Calculated properties

crystal, system, functional, remark, mean energy of the majority-spin V d level in the valence band above the valence band edge [eV], bottom of the majority-spin V d level in the valence band (above the valence band edge) [eV], "majority-spin V d level top in the VB, measured from the VBM [eV]", occupancy of the spin-majority V-derived d level in the VB [%], share on V of the majority-spin V d level in the valence band [%]
SiGe (space group F-43m) doped with V to 1.5×10²¹ cm⁻³ (6.25% substitution of Ge), "ordered alloy, periodic dopants in charge state q = 0, undoped lattice parameters from r2SCAN, w/o SOC", DFT (r2SCAN), not checked against measurements, -0.57, -1.66, -0.12, 97, 55